Q: What does r2SCAN molecular dynamics give for the recoil ejection of WF from the surface of clean W(110) + 3.5 F/nm² (11.69 eV outward recoil normal to the surface applied to all of WF including shared ligands, one trajectory, 10 W-W and 1 F-W bonds to the surface, W 1.57 Å below the highest atom, A = 0.85 nm², T = 0 K)?
A: The force on WF at 177.03 fs (positive back toward the surface) is 1.07 eV/Å and the force on WF at 239.14 fs (positive back toward the surface) is 0.46 eV/Å.